[r2SCAN+D3(BJ)-ATM] CuSrSi₃ (No. 107), neutral vacant Cu site (Va_{Cu}), 25-atom cell, μ_i = μ_i(pure element): E_form = 1.68 eV